crystal; symmetry; system; functional; remark; result
K2Ga2IBr5; P1; -; r²SCAN; -; K_0 12 GPa
Ag5Al2; I4/mmm; -; r²SCAN; -; DOS within ~0.2 eV of E_F 0.227 states/eV per atom
KPdAu3C6N6; P312; -; r²SCAN+rVV10; doubtful: a missing or small moment may come from starting with too little spin, or none; DOS within ~0.4 eV of E_F 0.329 states/eV per atom
KNaBeGeCl6; R3; +1% biaxial strain in the (0001) plane; HSE; -; strain component in the direction normal to (0001) -1.460 %
alpha-aluminum; -; +3.38% [001]/[110] shear strain; PBEsol+D3(BJ); -; "DOS within ~0.2 eV of E_F 0.374 states/eV per atom; mean Fermi velocity ⟨v_F⟩ 14.68 10⁵ m/s; elastic strain energy 3.347 meV atom⁻¹; σ_shear 2.322 GPa"
FeNb2TeS5; Cm; -; optB88-vdW; doubtful; spin polarization near E_F -56.35 %
Bi2ScS4Cl; C2/m; -; r²SCAN; -; E_f -1.1 eV/atom
V3Ga; P63/mmc; -; PBEsol+DMFT; -; "maximum long-time d-shell magnetic moment in the paramagnetic phase 0.448 Bohr magnetons; maximum equal-time d-shell moment 1.923 Bohr magnetons; QP mass enhancement 1.459"